Simulation summary

At the transition-state theory on r2SCAN+rVV10 (no better than guessing on published processes) level, the initial uptake of methoxo(methyl)bis(methylcyclopentadienyl)hafnium after the inhibitor acetylacetone (enol) (100 Pa; a layer with a one-molecule gap in each cell wherever it stays) on clean W(110) vs. a-Si3N4 bearing 4.3 NH2/nm² and 4.3 NH/nm² (at 10 Pa precursor) (remark: this method missed its lab check on sticking probabilities; first steps on ideal surfaces, not a film's selectivity; one patch of a glass that a learned potential made; the slab has a lower form; this approach missed its lab check on selectivity; uptake on W(110) may be too low) shows a log10 of the ratio of the uptake rate on W(110) to that on Si3N4 at 150 °C of 8.5.